Calculated properties

Calculations on Ca4LaO(BO3)3 [Cm, no. 8] with PBE yield a formation energy of -2.98 eV per atom.
With HSE06, we obtain for SrSm2O4 [Pnma] a formation energy of -3.31 eV per atom.
Calculations on HgPt(CN)2 [Fddd, no. 70] with r²SCAN+rVV10 yield a formation energy of 0.56 eV per atom.
Calculations on Li3Sr2MnN4 [C2/c, no. 15] with r²SCAN yield a formation energy of -0.79 eV per atom.
Calculations on CoNi11In6 [Cm] with PBEsol yield a formation energy of -0.10 eV per atom.
With r²SCAN, we obtain for zircon-type PaGeO4 a formation energy of -2.79 eV per atom.
With r²SCAN+rVV10, we obtain for OsOCl2 [Immm, no. 71] a formation energy of -0.89 eV per atom.
With PBE+U, we obtain for Ac2NiCoO6 [R-3, no. 148] a formation energy of -2.44 eV per atom.